Computed values

formula	symmetry	functional	result	observed
Ti5N6	C2/m, #12	DFT (r2SCAN)	crystallographic density D_x 4.83 g/cm^3; decomposition energy (negative if stable) 47 meV/atom; E_coh 6.50 eV atom⁻¹; N(E_F) 0.23 per eV per atom	-
VFeCo2	P4/mmm	DFT (r2SCAN)	crystallographic density D_x 8.28 g/cm^3; decomposition energy (negative if stable) 147 meV/atom; E_coh 4.74 eV atom⁻¹; N(E_F) 0.75 per eV per atom	-
LuPb5KO12	C2/m, #12	r2SCAN+rVV10	crystallographic density D_x 7.83 g/cm^3; decomposition energy (negative if stable) 42 meV/atom; E_coh 4.37 eV atom⁻¹	-
MoLi3O4	I-42m, #121	r2SCAN+U	crystallographic density D_x 4.16 g/cm^3; decomposition energy (negative if stable) 65 meV/atom	-
Dy6H8O3Cl4	P3m1, #156	r2SCAN+rVV10	crystallographic density D_x 6.47 g/cm^3; decomposition energy (negative if stable) 16 meV/atom	-
CdCu2Ge3S8	P1, #1	DFT (r2SCAN)	crystallographic density D_x 4.01 g/cm^3; decomposition energy (negative if stable) 49 meV/atom; E_coh 3.56 eV atom⁻¹	-
GaNi2Si2	I4/mmm, #139	DFT (r2SCAN)	crystallographic density D_x 6.59 g/cm^3; decomposition energy (negative if stable) 286 meV/atom; E_coh 4.43 eV atom⁻¹; N(E_F) 0.34 per eV per atom	-
NiCe4Sb4	P-43m, #215	DFT (r2SCAN)	crystallographic density D_x 6.72 g/cm^3; decomposition energy (negative if stable) 24 meV/atom; E_coh 4.65 eV atom⁻¹; N(E_F) 0.58 per eV per atom	-
Ti3Cr3O	Fd-3m	DFT (PBEsol)	crystallographic density D_x 6.15 g/cm^3; decomposition energy (negative if stable) 4 meV/atom; N(E_F) 0.76 per eV per atom	-
Al	Cm, #8	DFT (r2SCAN)	crystallographic density D_x 2.53 g/cm^3; decomposition energy (negative if stable) 64 meV/atom; E_coh 3.53 eV atom⁻¹; N(E_F) 0.36 per eV per atom	Al (cubic, Fm-3m): density = 2.7 g/cm³ (293 K); Al (fcc, Fm-3m): cohesive energy = 3.39 eV per atom
monazite LaPO4	-	DFT (r2SCAN)	crystallographic density D_x 5.03 g/cm^3; decomposition energy (negative if stable) -179 meV/atom; E_coh 6.41 eV atom⁻¹	density = 5.08 g/cm³ (monazite, calculated from cell)
Mn4ZnY2Te4O24	P-1, #2	r2SCAN+U	crystallographic density D_x 5.44 g/cm^3; decomposition energy (negative if stable) 4 meV/atom	-
Cr5Ge3	Cc	DFT (r2SCAN)	crystallographic density D_x 6.69 g/cm^3; decomposition energy (negative if stable) 11 meV/atom; E_coh 3.63 eV atom⁻¹; N(E_F) 0.61 per eV per atom	-
Ni5Pt3	Cmmm	DFT (r2SCAN)	crystallographic density D_x 14.54 g/cm^3; decomposition energy (negative if stable) 13 meV/atom; E_coh 5.14 eV atom⁻¹; N(E_F) 1.24 per eV per atom	-
delafossite AlCuO2	R-3m, #166	r2SCAN+rVV10	crystallographic density D_x 5.18 g/cm^3; decomposition energy (negative if stable) -20 meV/atom; E_coh 5.72 eV atom⁻¹	density = 5.06 g/cm³ (delafossite)
Mg2PbO4	P21/c, #14	DFT (r2SCAN)	crystallographic density D_x 6.30 g/cm^3; E_coh 4.55 eV atom⁻¹	-
Bi2Gd16O27	C2/m, #12	DFT (r2SCAN)	crystallographic density D_x 8.53 g/cm^3; decomposition energy (negative if stable) 30 meV/atom; E_coh 6.66 eV atom⁻¹	-
Li8Zn4GaGe2VS16	P-42m, #111	r2SCAN+rVV10	crystallographic density D_x 2.92 g/cm^3; decomposition energy (negative if stable) 29 meV/atom; E_coh 3.72 eV atom⁻¹	-
SnNi2Y2	Immm, #71	DFT (r2SCAN)	crystallographic density D_x 6.93 g/cm^3; decomposition energy (negative if stable) 19 meV/atom; E_coh 4.75 eV atom⁻¹; N(E_F) 0.67 per eV per atom	-
β-TaBiO4	-	r2SCAN+rVV10	crystallographic density D_x 9.36 g/cm^3; decomposition energy (negative if stable) 5 meV/atom; E_coh 6.15 eV atom⁻¹	TaBiO4 (phase not stated): density = 9.149 g/cm³ (from XRD lattice parameters)
Y2LiKGe2S6	P21/m, #11	r2SCAN+rVV10	crystallographic density D_x 3.28 g/cm^3; decomposition energy (negative if stable) 85 meV/atom; E_coh 4.64 eV atom⁻¹	-
HfZnTe	P4/nmm, #129	r2SCAN+rVV10	crystallographic density D_x 9.72 g/cm^3; decomposition energy (negative if stable) 273 meV/atom; E_coh 3.99 eV atom⁻¹; N(E_F) 0.80 per eV per atom	-
Sr2ZrMoO6	P21/c	DFT (r2SCAN)	crystallographic density D_x 5.71 g/cm^3; decomposition energy (negative if stable) 28 meV/atom; E_coh 6.28 eV atom⁻¹	-
NaBiS2	P41212	r2SCAN+rVV10	crystallographic density D_x 5.26 g/cm^3; decomposition energy (negative if stable) 18 meV/atom; E_coh 3.32 eV atom⁻¹	-